DFT results

Compound  Space group  Case  Theory  Calculated band gap [eV]  experiment
InSnO2  R-3m  -  PBEsol  0.00  -
MgHg2Se3  Imm2  -  r2SCAN+rVV10  0.47  -
NiSi16N31  R3  -  HSE06  2.36  -
CaCdSi2P4  I-4  -  r2SCAN+rVV10  1.02  -
IrSbSe4  P21/m  -  HSE06  0.00  -
RaHfO3  Pm-3m  -  HSE06  5.21  -
As2S3  P21/c  -  HSE06+D3  2.51  band gap = 2.5 eV (monoclinic)
Al35IrN36  P3m1  -  HSE06  1.83  -
Ba15SrCu32O32  I-4m2  -  HSE06  2.60  -
BaSnS2  P21/c  -  HSE06  2.38  band gap = 2.4 eV (monoclinic)
Sr3PbZr4(AsO4)8  C2/m  non-spin-polarized  r2SCANh  5.22  -
CuTi4V7O28  P1  -  HSE06  1.95  -
Ba7Ge(O2)8  P1  non-spin-polarized  PBE0  4.97  -
Pa  I4/mmm  -  r2SCAN  0.00  band gap = 0 eV (a metal, no gap)
Zn2SiO4-II  -  -  HSE06  4.74  Zn2SiO4 (willemite, R-3): band gap = 5.4 eV
Be2GeSiN4  I-4  -  HSE06  4.72  -